Calculated properties

CN* -> C* + N* on Al-terminated Ni2Al3(10-11); harmonic transition-state theory on optB88-vdW//rev-vdW-DF2 (remark: the same calculation in rev-vdW-DF2 missed its lab check on barriers); log10 of the forward rate constant in s⁻¹ at 200 °C: -5.2; log10 of the forward rate constant in s⁻¹ at 300 °C: -2.0; log10 of the forward rate constant in s⁻¹ at 400 °C: 0.2; log10 of the site-normalized backward rate constant in s⁻¹ at unit coverages, 300 °C: -18.8